DFT results

compound  symmetry  method  result
Ti6TaSn  Amm2  r²SCAN  Ta-site V$_{zz}$ 10.8 ×10²¹ V/m²; electric field gradient asymmetry η at the tantalum nucleus 0.10; abs(C$_{Q}$) for Ta 832 MHz; Ta NQR frequency ν$_{NQR}$ (highest line) 178 MHz; Sn-site V$_{zz}$ -1.34 ×10²¹ V/m²; electric field gradient asymmetry η at the tin nucleus 0.93
Ca2CoIrO6  P-1  r2SCAN+U  Ca-site V$_{zz}$ -2.86 ×10²¹ V/m²; electric field gradient asymmetry η at the calcium nucleus 0.48; abs(C$_{Q}$) for Ca 2.82 MHz; Ca NQR frequency ν$_{NQR}$ (highest line) 0.590 MHz; Co-site V$_{zz}$ 9.15 ×10²¹ V/m²; electric field gradient asymmetry η at the cobalt nucleus 0.30
Sr4OI6  P63mc  r2SCAN+rVV10  O-site V$_{zz}$ 0.39 ×10²¹ V/m²; electric field gradient asymmetry η at the oxygen nucleus 0.00; abs(C$_{Q}$) for O 0.243 MHz; O NQR frequency ν$_{NQR}$ (highest line) 0.073 MHz
Cu1 Rb1 Te1  P-6m2, hexagonal  r2SCAN+rVV10  Rb-site V$_{zz}$ -4.23 ×10²¹ V/m²; electric field gradient asymmetry η at the rubidium nucleus 0.00; abs(C$_{Q}$) for Rb 13.7 MHz; Rb NQR frequency ν$_{NQR}$ (highest line) 6.83 MHz; Cu-site V$_{zz}$ 9.71 ×10²¹ V/m²; electric field gradient asymmetry η at the copper nucleus 0.00
Ge5 Sb1 Y8  I-4, tetragonal  r²SCAN  Sb-site V$_{zz}$ 8.68 ×10²¹ V/m²; electric field gradient asymmetry η at the antimony nucleus 0.00; abs(C$_{Q}$) for Sb 114 MHz; Sb NQR frequency ν$_{NQR}$ (highest line) 34.2 MHz
Ge3 La2 Rh4 Zr1  P-4m2, tetragonal  r²SCAN  La-site V$_{zz}$ 6.19 ×10²¹ V/m²; electric field gradient asymmetry η at the lanthanum nucleus 0.34; abs(C$_{Q}$) for La 30.8 MHz; La NQR frequency ν$_{NQR}$ (highest line) 6.53 MHz; Zr-site V$_{zz}$ 7.08 ×10²¹ V/m²; electric field gradient asymmetry η at the zirconium nucleus 0.00
BaLaAgTe3  P21/m  r2SCAN+rVV10  La-site V$_{zz}$ -2.07 ×10²¹ V/m²; electric field gradient asymmetry η at the lanthanum nucleus 0.59; abs(C$_{Q}$) for La 10.3 MHz; La NQR frequency ν$_{NQR}$ (highest line) 2.13 MHz
Al4 Ge2 La1 Rh1  P4/mmm, tetragonal  r²SCAN  Al-site V$_{zz}$ 3.37 ×10²¹ V/m²; electric field gradient asymmetry η at the aluminum nucleus 0.93; abs(C$_{Q}$) for Al 12.0 MHz; Al NQR frequency ν$_{NQR}$ (highest line) 3.20 MHz; Ge-site V$_{zz}$ 5.01 ×10²¹ V/m²; electric field gradient asymmetry η at the germanium nucleus 0.00